Computed values

formula	symmetry	case	functional	remark	result
carbon-doped oxide (SiCOH) with two CH3 for every three Si (amorphous Si₂₇C₁₈O₄₅H₅₄ model)	-	one CH4 molecule, energetically preferred site in one glass model, centered 3.05 Å from the nearest atom of the unperturbed network, closest approach H–H at 2.53 Å	r2SCAN on r2SCAN+rVV10 geometries	not checked against measurements; the glass is a bond-switching model	ΔE_sol (free gas → dissolved state, negative if exothermic) -0.04 eV
Ni₂Si	Pnma	Cᵢ center, C at the most stable site, with 2 Si and 4 Ni neighbors, relative to diamond	r2SCAN+rVV10 on rescaled r2SCAN geometries	not checked against measurements	solution energy without ZPE correction 2.84 eV
AlRh	Pm3̄m	V_Rh–O complex, 4 Al and 1 Rh around the O atom, energy to form the vacancy counted, O₂ gas as the O source, removed Rh placed in a pure Rh reservoir	r2SCAN+rVV10 on rescaled r2SCAN geometries	not checked against measurements	solution energy without ZPE correction -0.18 eV; E_sol incl. r2SCAN ZPE -0.16 eV
NiSi	Pnma	Tiᵢ center	DFT (r2SCAN)	not checked against measurements; it pushes an atom of Ni off its site	heat of solution of Ti from bulk titanium 1.81 eV
AlNi	Pm3̄m	Li_Ni center, chemical potentials bounded by the elemental phases or spontaneous vacancy formation, competing compounds not considered	RPBE on r2SCAN geometries	not checked against measurements	dissolution energy of Li from bulk Li (Ni-rich) 0.90 eV; dissolution energy of Li from bulk Li (Al-rich) -0.14 eV
RhSi	Pnma	interstitial O, most stable site, O taken from H2O with release of H2	PBEsol on rescaled r2SCAN geometries	not checked against measurements	solution energy without ZPE correction 2.90 eV; E_sol incl. r2SCAN ZPE 2.69 eV
hydrogenated amorphous silicon carbonitride (SiCN:H) with 39% H (modelled as Si36N22C28H54)	-	one Kr atom, at one cell's lowest site, centred 2.37 Å from the nearest atom of the undisturbed glass, closest contact Kr to H 2.42 Å	rev-vdW-DF2 on r2SCAN+rVV10 geometries	not checked against measurements; the glass is a bond-switching model	ΔE_sol (free gas → dissolved state, negative if exothermic) 0.04 eV
Al₃Sc	Pm3̄m	Mo_Sc center, chemical potentials bounded by the elemental phases or spontaneous vacancy formation, competing compounds not considered	DFT (r2SCAN)	not checked against measurements	dissolution energy of Mo from bulk Mo (Al-rich) -0.32 eV; dissolution energy of Mo from bulk Mo (Sc-rich) 1.64 eV
Ba atom dissolved interstitially in amorphous SiO₂	-	charge state q = 0, lowest-energy site per supercell, averaged over supercells	DD-PBE0 on r2SCAN geometries	not checked against measurements; a learned potential made the glass	insertion energy relative to an isolated Ba atom -2.19 eV
Si₂Zr	Cmcm	V_Zr–H complex, 1 Si and 1 Zr around the H atom, energy to form the vacancy counted, H₂ gas as the H source, removed Zr placed in a pure Zr reservoir	PBEsol on rescaled r2SCAN geometries	not checked against measurements; it has a very soft mode at the vacancy, so its vibrations are rough	E_sol incl. r2SCAN ZPE 4.16 eV
Al₂SiO₅ with an amorphous structure	-	one N2 molecule, lowest-energy site in one cell, centered 2.39 Å from the nearest atom of the pristine glass, shortest contact N–Al 2.24 Å	r2SCAN on r2SCAN+rVV10 geometries	not checked against measurements; a learned potential made the glass; bonds of the glass change	ΔE_sol (free gas → dissolved state, negative if exothermic) 0.40 eV
Ir atom dissolved interstitially in amorphous Ru₅₀Ti₅₀	-	seeded in the largest open-volume sites and relaxed, site-averaged	DFT (r2SCAN)	not checked against measurements; a learned potential made the glass	heat of solution relative to bulk Ir -0.97 eV; insertion energy at the transition state of the easiest hop, with respect to bulk Ir 0.31 eV